Calculated properties

Calculations on sulfur substituting for silicon at the coincidence interface of B20-structure CoSi(001) with ruthenium (0001) (one solute per 0.96 nm² of interface, lattice-matched at 5:15 surface cells with a 11.6° twist, mismatch strain of 2.5% and -1.4% taken up by Ru) with DFT-r2SCAN (remark: this method missed its lab check; an idealized interface, with no sites tried inside the Ru; r2SCAN probably overstates its magnetism; the host has moments that may be an artifact; the interface was relaxed in a higher electronic state; the conductor would break within itself first) yield a Rice-Wang change in the work of separation per solute atom (negative if embrittling) (solute on the Ru fracture surface) of -1.78 eV and a change in the work of separation per area (solute on the Ru fracture surface) of -0.30 J/m².
With RPBE, we obtain for Ru at the Σ3 (111)[1-10] symmetric tilt grain boundary in fcc Ir (one solute atom per 0.77 nm²) (remark: only its sign in r2SCAN was checked against measurements) a Rice-Wang change in the work of separation per solute atom (negative if embrittling) (solute left where the cleavage finds it) of 0.31 eV.
Calculations on Ti at the Σ5 (001) twist grain boundary in fcc Al (area per solute atom of 0.80 nm²) with RPBE (remark: only its sign in r2SCAN was checked against measurements; may depend on the cell's size) yield a Rice-Wang change in the work of separation per solute atom (negative if embrittling) (solute at its most stable site on either fracture surface) of 0.24 eV.
Calculations on Zn-for-Rh substitution at the Σ5 (310)[001] symmetric tilt grain boundary in RhAl of CsCl type (area per solute atom of 0.84 nm²) with DFT-r2SCAN (remark: not checked against measurements) yield a Rice-Wang change in the work of separation per solute atom (negative if embrittling) (solute at its most stable site on either fracture surface) of -1.60 eV, a change in the work of separation per area (solute at its most stable site on either fracture surface) of -0.30 J/m² and a free-surface segregation energy from a substitutional site in bulk RhAl (negative if bound) (solute at its most stable site on either fracture surface) of -3.23 eV.
Calculations on P substituting for Mo at the coincidence interface of tetragonal MoSi2(110) with TiN(001) (one solute atom per 1.06 nm², matched at 6:12 surface cells, rotated by 1.7°, TiN strained by 2.7% and -3.8%) with DFT-r2SCAN (remark: this method missed its lab check; an idealized interface, with no sites tried inside the TiN) yield a Rice-Wang change in the work of separation per solute atom (negative if embrittling) (solute on the MoSi2 fracture surface) of -1.82 eV and a change in the work of separation per area (solute on the MoSi2 fracture surface) of -0.27 J/m².
Calculations on interfacial Te in the Cu(111)/Si3N4(0001) coincidence interface (beta polymorph of Si3N4) (1 solute per 0.50 nm², 9:1 surface unit cell match, twist angle 0°, Si3N4 strain -0.3% and -0.3%) with DFT-PBEsol (remark: the same calculation in r2SCAN missed its lab check; an idealized interface, with no sites tried inside the Si3N4; the conductor would break within itself first; the fracture surfaces are metastable; holds only for this coverage, as the guest rebuilds the face; includes a transfer of charge that parted faces wouldn't have) yield a Rice-Wang change in the work of separation per solute atom (negative if embrittling) (solute on the Si3N4 fracture surface) of -1.07 eV.
Calculations on Ir at the Cu(111)/Ru(0001) coincidence interface (one solute per 0.72 nm² of interface, lattice-matched at 13:12 surface cells with a 16.1° twist, mismatch strain of -2.7% and -2.7% taken up by Ru) with RPBE (remark: the same calculation in r2SCAN missed its lab check; an idealized interface, with no sites tried inside the Ru; the conductor would break within itself first) yield a Rice-Wang change in the work of separation per solute atom (negative if embrittling) (solute on the Cu fracture surface) of 0.41 eV.
With DFT-PBEsol, we obtain for Bi impurity at the Σ9 (114)[1-10] symmetric tilt grain boundary in face-centered cubic Cu (area per solute atom of 1.08 nm²) (remark: only its sign in r2SCAN was checked against measurements) a Rice-Wang change in the work of separation per solute atom (negative if embrittling) (solute left where the cleavage finds it) of -1.27 eV.
Calculations on Co substituting for Ni at the coincidence interface of NiAl(110) with Si-terminated 3C-SiC(111) (1 solute per 1.16 nm², 10:14 surface unit cell match, twist angle 10.9°, SiC strain 1.4% and -0.6%) with RPBE (remark: the same calculation in r2SCAN missed its lab check; an idealized interface, with no sites tried inside the SiC; includes a transfer of charge that parted faces wouldn't have) yield a Rice-Wang change in the work of separation per solute atom (negative if embrittling) (solute on the SiC fracture surface) of 1.24 eV.
Calculations on interfacial Zr in the Mo(110)/Si3N4(0001) coincidence interface (beta polymorph of Si3N4) (1 solute per 1.05 nm², 15:2 surface unit cell match, twist angle 19.5°, Si3N4 strain 3.6% and 1.5%) with RPBE (remark: the same calculation in r2SCAN missed its lab check; an idealized interface, with no sites tried inside the Si3N4; the fracture surfaces are metastable; the parted face has a broken bond, near which the guest sits; includes a transfer of charge that parted faces wouldn't have) yield a Rice-Wang change in the work of separation per solute atom (negative if embrittling) (solute on the Si3N4 fracture surface) of -1.59 eV.
Calculations on fluorine at the (11-24)[1-100] symmetric tilt grain boundary in hcp ruthenium (area per solute atom of 0.65 nm²) with RPBE (remark: only its sign in r2SCAN was checked against measurements) yield a Rice-Wang change in the work of separation per solute atom (negative if embrittling) (solute at its most stable site on either fracture surface) of -3.90 eV.
With DFT-PBEsol, we obtain for titanium impurity at the CSL Σ3 (112)[1-10] symmetric tilt boundary in face-centred cubic rhodium (area per solute atom of 0.71 nm²) (remark: only its sign in r2SCAN was checked against measurements) a Rice-Wang change in the work of separation per solute atom (negative if embrittling) (solute at its most stable site on either fracture surface) of -0.20 eV.